Formula & Space group & Case & Theory & Result \\
\hline
Rh (rhodium metal) & Fm-3m & H atom adsorption on the (111) surface, (332) stepped face, unreconstructed, 12.3 Å terraces, B step (close-packed, with triangular microfacet), step-bound H in an fcc hollow at one per 8.0 Å of step, touching 1 Rh at the step foot and 2 Rh of the terrace & DFT-PBEsol & height h above the ideal (unrelaxed) step edge -1.19 angstrom; Δx from the unrelaxed step edge (+x towards the lower terrace) 2.37 angstrom; closest H-Rh contact 1.83 angstrom \\
RuAl (ruthenium aluminide) & Pm-3m & O atom adsorption on the (110) surface, unreconstructed vicinal (5 4 -1), [1-11] step edges, 10.9 Å wide terraces, linear coverage of one O per 10.3 Å of step, step site bonded to edge atoms 1 Al + 1 Ru and terrace atoms 1 Ru & DFT-PBEsol & height h above the ideal (unrelaxed) step edge 1.05 angstrom; Δx from the unrelaxed step edge (+x towards the lower terrace) -0.68 angstrom; closest O-Al contact 1.80 angstrom \\